DFT results

GaAl5PAs5 in P3m1 by evGW0@r²SCAN -> calculated bandgap energy 2.19 eV
Li6NBr3 in P-3m1, with the lattice vectors of Li6NCl3 by DD-RSH-CAM -> calculated bandgap energy 4.05 eV
Zr2N2Te in P6_3/mmc, -2% biaxial strain parallel to (0001) by DFT (LDA) -> calculated bandgap energy 0.00 eV
TiBC in P6_3/mmc by r²SCAN+D3(BJ)-ATM -> calculated bandgap energy 0.00 eV
ZnCdPbMgTe4 in P2/m, with the lattice vectors of MgPbCdSnTe4 by DFT-HSE06 -> calculated bandgap energy 0.45 eV
GaCd2LiSe4 in I-4 by DD-r²SCANH -> calculated bandgap energy 2.69 eV
Ta2VCN2 in Pm by HSE03+SOC -> calculated bandgap energy 0.00 eV
ZnMg3O4 in P4/mmm, under uniaxial strain of -3% in the [100] direction by B1WC -> calculated bandgap energy 4.19 eV